Within harmonic transition-state theory on RPBE//rev-vdW-DF2, the reaction Mo(CH2CHCH2)Cp(CO)2* → Mo(CH2CHCH2)(CO)2* + (Cp)* on Mo(110) precovered with 11.4 O per nm² (1.75 nm² cell) (remark: the layer rearranges into a higher form than its reference, and a lower one may exist; the layer has a lower arrangement that the search missed; a lower path may have been missed; only an estimate, as no saddle converged; may be too fast, as any rise to the separated fragments isn't counted; DFT didn't follow the whole path; the reactant is unbound in this method, so this means little) is found to have a log10 of the rate constant of the forward reaction in s⁻¹ at 200 °C of -13.4, a log10 of the rate constant of the forward reaction in s⁻¹ at 300 °C of -8.3 and a log10 of the rate constant of the forward reaction in s⁻¹ at 400 °C of -4.6. the reaction Rh(hfac)(CO)2* + O* → Rh(CF3C(O)CC(CF3)O)(CO)2* + OH* on Rh(211) precovered with 5.6 O per nm² (1.78 nm² cell, hfac: hexafluoroacetylacetonate) was studied in harmonic transition-state theory on RPBE//rev-vdW-DF2 (remark: the layer rearranges into a higher form than its reference, and a lower one may exist; may be too fast, as any rise to the separated fragments isn't counted), where its log10(kf/s⁻¹) at 200 °C, per site at unit coverages equals -15.0, its log10(kf/s⁻¹) at 300 °C, per site at unit coverages equals -10.0 and its log10(kf/s⁻¹) at 400 °C, per site at unit coverages equals -6.6. the elementary step HCOOH* ⟶ COOH* + H* on a Ru(0001) surface precovered with 1,5-cyclooctadiene at 1.3 nm⁻² (1.59 nm² cell, cod: 1,5-cyclooctadiene) was studied in harmonic transition-state theory on rev-vdW-DF2 (remark: this method missed its lab check on clean surfaces' barriers), where its log10 of the rate constant of the forward reaction in s⁻¹ at 200 °C equals 11.1, its log10 of the rate constant of the forward reaction in s⁻¹ at 300 °C equals 11.3, its log10 of the rate constant of the forward reaction in s⁻¹ at 400 °C equals 11.5 and its 300 °C reverse rate constant per site at unit coverages, log10(k/s⁻¹) equals 2.4. Within harmonic transition-state theory on optB88-vdW//rev-vdW-DF2, the reaction Al(CH3)3* → Al(CH3)2* + CH3* on Al-terminated RuAl(100) precovered with 1.9 chd per nm² (1.61 nm² cell, chd: 1,3-cyclohexadiene) (remark: the same calculation in rev-vdW-DF2 missed its lab check on clean surfaces' barriers) is found to have a log10 of the rate constant of the forward reaction in s⁻¹ at 200 °C of 4.7, a log10 of the rate constant of the forward reaction in s⁻¹ at 300 °C of 6.2, a log10 of the rate constant of the forward reaction in s⁻¹ at 400 °C of 7.2 and a decadic logarithm of the reactive sticking coefficient at 300 °C in the absence of blocking by the layer of -0.2. Within harmonic transition-state theory on optB88-vdW//rev-vdW-DF2, the reaction CH3C(CH2)NH2* → CH2C(CH2)NH2* + H* on Al-terminated NiAl(100) (remark: the same calculation in rev-vdW-DF2 missed its lab check on barriers; a much lower path may exist) is found to have a log10 of the rate constant of the forward reaction in s⁻¹ at 200 °C of 0.3, a log10 of the rate constant of the forward reaction in s⁻¹ at 300 °C of 2.6, a log10 of the rate constant of the forward reaction in s⁻¹ at 400 °C of 4.2, a 300 °C reverse rate constant per site at unit coverages, log10(k/s⁻¹) of 2.4 and a log10 of the reaction probability per incident gas molecule at 300 °C of 0.0. H transfer from adsorbed CH3 to the Mo/Si-terminated tetragonal MoSi2(110) surface to give CH2* and H* was studied in harmonic transition-state theory on RPBE//rev-vdW-DF2, where its log10 of the rate constant of the forward reaction in s⁻¹ at 200 °C equals 8.3, its log10 of the rate constant of the forward reaction in s⁻¹ at 300 °C equals 9.2, its log10 of the rate constant of the forward reaction in s⁻¹ at 400 °C equals 9.8 and its 300 °C reverse rate constant per site at unit coverages, log10(k/s⁻¹) equals 8.2. the reaction Ir(EtCp)(chd)* → Ir(EtCp)* + chd* on Ir(211) precovered with 5.5 H per nm² (1.82 nm² cell, chd: 1,3-cyclohexadiene) was studied in harmonic transition-state theory on optB88-vdW//rev-vdW-DF2 (remark: the same calculation in rev-vdW-DF2 missed its lab check on clean surfaces' barriers; an adsorbate's ring lies on the surface, and has nearly left its metal; DFT didn't follow the whole path; the saddle is mainly another motion than the bond's breaking; may be too fast, as any rise to the separated fragments isn't counted), where its log10 of the rate constant of the forward reaction in s⁻¹ at 200 °C equals -1.1, its log10 of the rate constant of the forward reaction in s⁻¹ at 300 °C equals 1.5 and its log10 of the rate constant of the forward reaction in s⁻¹ at 400 °C equals 3.3. Within harmonic transition-state theory on RPBE//rev-vdW-DF2, the reaction Zr(MeCp)2* + H* → Zr(MeCp)* + MeCpH* on Al-terminated D023-ZrAl3(110) (MeCpH: 1-methylcyclopentadiene) (remark: the saddle is only one stage's, and another may be higher; DFT didn't follow the whole path; an earlier saddle may be higher) is found to have a log10(kf/s⁻¹) at 200 °C, per site at unit coverages of 4.2, a log10(kf/s⁻¹) at 300 °C, per site at unit coverages of 5.7, a log10(kf/s⁻¹) at 400 °C, per site at unit coverages of 6.7 and a 300 °C reverse rate constant per site at unit coverages, log10(k/s⁻¹) of 3.1. the reaction Al(CH3)2Cl2* + NiCl* → Al(CH3)Cl2* + Ni(CH3)Cl* on Al-terminated Ni2Al3(10-11) was studied in harmonic transition-state theory on optB88-vdW//rev-vdW-DF2 (remark: the same calculation in rev-vdW-DF2 missed its lab check on barriers; the saddle is only one stage's, and another may be higher; DFT didn't follow the whole path), where its log10(kf/s⁻¹) at 200 °C, per site at unit coverages equals 8.7, its log10(kf/s⁻¹) at 300 °C, per site at unit coverages equals 9.3, its log10(kf/s⁻¹) at 400 °C, per site at unit coverages equals 9.8 and its 300 °C reverse rate constant per site at unit coverages, log10(k/s⁻¹) equals 6.7. Within harmonic transition-state theory on RPBE//rev-vdW-DF2, CH3CCH3* → CH3CCH2* + H* on θ-CuAl2(101) (Al/Cu-terminated) is found to have a log10 of the rate constant of the forward reaction in s⁻¹ at 200 °C of 2.9, a log10 of the rate constant of the forward reaction in s⁻¹ at 300 °C of 4.7, a log10 of the rate constant of the forward reaction in s⁻¹ at 400 °C of 5.9 and a 300 °C reverse rate constant per site at unit coverages, log10(k/s⁻¹) of 3.4. the reaction Hf(NH2)Cp2Cl* → HfCp2(NH)Cl* + H* on Hf/N-terminated HfN(100) was studied in harmonic transition-state theory on r2SCAN+rVV10//rev-vdW-DF2 (remark: the same calculation in rev-vdW-DF2 missed its lab check on barriers), where its log10 of the rate constant of the forward reaction in s⁻¹ at 200 °C equals -2.4, its log10 of the rate constant of the forward reaction in s⁻¹ at 300 °C equals 0.3, its log10 of the rate constant of the forward reaction in s⁻¹ at 400 °C equals 2.2 and its 300 °C reverse rate constant per site at unit coverages, log10(k/s⁻¹) equals -2.2. the reaction Pt(CH2CHCH2)2* → Pt(CH2CHCH2)(CH2CHCH)* + H* on Si-terminated PtSi(011) (axes b < a < c) precovered with 2.5 H per nm² (1.58 nm² cell) was studied in harmonic transition-state theory on r2SCAN+rVV10//rev-vdW-DF2 (remark: the same calculation in rev-vdW-DF2 missed its lab check on clean surfaces' barriers; the barrier may be too low, as DFT didn't follow the whole path; may be too fast, as any rise to the separated fragments isn't counted), where its log10 of the rate constant of the forward reaction in s⁻¹ at 200 °C equals 4.3, its log10 of the rate constant of the forward reaction in s⁻¹ at 300 °C equals 5.8, its log10 of the rate constant of the forward reaction in s⁻¹ at 400 °C equals 6.9 and its decadic logarithm of the reactive sticking coefficient at 300 °C in the absence of blocking by the layer equals 0.0. Within harmonic transition-state theory on r2SCAN+rVV10//rev-vdW-DF2, the step cyclo[C(CH3)CH2CH2CH2CH2]* → cyclo[C(CH3)CH2CH2CH2CH]* + H* on silicon-terminated HfSi(210) (axes b < c < a) (remark: the same calculation in rev-vdW-DF2 missed its lab check on barriers) is found to have a log10 of the rate constant of the forward reaction in s⁻¹ at 200 °C of 9.2, a log10 of the rate constant of the forward reaction in s⁻¹ at 300 °C of 10.0, a log10 of the rate constant of the forward reaction in s⁻¹ at 400 °C of 10.5 and a 300 °C reverse rate constant per site at unit coverages, log10(k/s⁻¹) of 7.9. the decomposition of Ni(CH2CHCH2)2* to Ni(CH2CHCH2)(CH2CHCH)* + H* over Ni/Si-terminated NiSi(111) in the presence of coadsorbed N(CH3)2 (2.6 nm⁻²) (1.16 nm² cell) was studied in harmonic transition-state theory on rev-vdW-DF2 (remark: this method missed its lab check on clean surfaces' barriers; the layer rearranges into a higher form than its reference, and a lower one may exist; may be too fast, as any rise to the separated fragments isn't counted), where its log10 of the rate constant of the forward reaction in s⁻¹ at 200 °C equals 5.6, its log10 of the rate constant of the forward reaction in s⁻¹ at 300 °C equals 6.7 and its log10 of the rate constant of the forward reaction in s⁻¹ at 400 °C equals 7.5. the WSi2(112) surface reaction Si3H8* → SiH3SiHSiH3* + H* (tetragonal structure, Si-terminated slab, 14.5 at./nm² of preadsorbed Si) (1.24 nm² cell) was studied in harmonic transition-state theory on rev-vdW-DF2 (remark: this method missed its lab check on clean surfaces' barriers; the surface itself rearranges; the layer rearranges into a lower form than its reference; an adsorbed state may be short-lived; the search may have missed a lower arrangement of the layer), where its log10 of the rate constant of the forward reaction in s⁻¹ at 200 °C equals 8.6, its log10 of the rate constant of the forward reaction in s⁻¹ at 300 °C equals 9.2 and its log10 of the rate constant of the forward reaction in s⁻¹ at 400 °C equals 9.6. Within harmonic transition-state theory on RPBE//rev-vdW-DF2, Si3H8* → SiH3SiH2SiH2* + H* over Si-terminated Mo3Si(110) in the presence of 3.7 N(CH3)2 per nm² (1.35 nm² cell) (remark: the layer rearranges into a higher form than its reference, and a lower one may exist; an adsorbate has partly split; the search may have missed a lower arrangement of the layer) is found to have a log10 of the rate constant of the forward reaction in s⁻¹ at 200 °C of 9.6, a log10 of the rate constant of the forward reaction in s⁻¹ at 300 °C of 10.1 and a log10 of the rate constant of the forward reaction in s⁻¹ at 400 °C of 10.5.